SnGe4S3Te2 in R3m, no. 160, (11-20) slab, 6.0 Å thick by r2SCAN meta-GGA (remark: doubtful: it includes the strain energy of another functional's geometry) → surface energy 0.28 J/m2
TiW2 in I4/mmm, no. 139, (110) slab, 11.1 Å thick by r2SCAN+SOC → surface energy 2.83 J/m2
ZrTi2WN2 in Amm2, no. 38, (010) slab, 10.4 Å thick by PET-OMAD-S (machine-learned potential) → surface energy 1.94 J/m2
Cd2SnO4 in Pbam, (110) surface, 9.7 Å film by r2SCAN meta-GGA → surface energy 1.29 J/m2
Zr2AlSi2 in C2/c, no. 15, (010) slab, 5.2 Å thick by GGA-PBEsol → surface energy 1.90 J/m2
Zr4PtCu in I422, no. 97, (100) slab, 6.6 Å thick by r2SCAN meta-GGA → surface energy 1.88 J/m2
BaCaGe in Pnma, no. 62, (100) slab, 4.2 Å thick by r2SCAN+SOC (remark: doubtful: it includes the strain energy of another functional's geometry) → surface energy 0.54 J/m2
Sc3SeS2 in Immm, no. 71, (100) slab, 5.5 Å thick by HSE06 hybrid DFT (remark: doubtful: it includes the strain energy of another functional's geometry) → surface energy 0.93 J/m2
FeCoNi2 in P-3m1, (10-10) surface, 6.4 Å film by GGA-PBEsol → surface energy 2.51 J/m2
ZrNH in F-43m, no. 216, (110) slab, 3.5 Å thick by PET-MAD-S 1.6 (machine-learned potential) → surface energy 1.43 J/m2
Ca2PF in Pmmn, no. 59, (100) slab, 9.6 Å thick by TPSS (remark: doubtful: it includes the strain energy of another functional's geometry) → surface energy 1.20 J/m2
CV2 in Pbcn, (001) surface, 5.0 Å film by r2SCAN+D3(BJ) → surface energy 3.88 J/m2
Mo4Rh5Zn in P4/mmm, no. 123, (110) slab, 3.9 Å thick by WC (remark: doubtful: it includes the strain energy of another functional's geometry) → surface energy 2.94 J/m2
LaRh2SbAs in P4/nmm, (100) surface, 8.8 Å film by GGA-PBEsol → surface energy 1.20 J/m2
Ti3Al in P63/mmc, (10-11) surface, 10.1 Å film by HISS → surface energy 2.41 J/m2
BaZnAlSi2 in I-4m2, (100) surface, 4.4 Å film by r2SCAN+SOC → surface energy 0.75 J/m2
MgYTl in P-62m, no. 189, (10-10) slab, 19.4 Å thick by vdW-DF-C09 (remark: doubtful: it includes the strain energy of another functional's geometry) → surface energy 1.47 J/m2
Nb5SiAs2 in I4/mcm, (101) surface, 11.4 Å film by r2SCAN+SOC (remark: doubtful: it includes the strain energy of another functional's geometry) → surface energy 1.84 J/m2
Nb2WCrC2 in P4mm, no. 99, (110) slab, 8.9 Å thick by PET-OMat-S (machine-learned potential) → surface energy 1.94 J/m2
Pd3Cu in Pm-3m, (311) surface, 11.5 Å film by r2SCAN meta-GGA → surface energy 1.80 J/m2
Mn2Rh3Sb in P-3m1, no. 164, (10-10) slab, 7.5 Å thick by GGA-PBEsol → surface energy 1.80 J/m2
MgYPd2 in P4/mmm, no. 123, (110) slab, 9.5 Å thick by GGA-PBEsol → surface energy 1.10 J/m2
Nb2WMo6 in C2/m, no. 12, (001) slab, 9.8 Å thick by PET-OMAD-S (machine-learned potential) → surface energy 3.10 J/m2
BaCaLa in P4/nmm, no. 129, (100) slab, 3.9 Å thick by r2SCAN meta-GGA (remark: doubtful: a label or description may not fit the structure that was computed) → surface energy 0.48 J/m2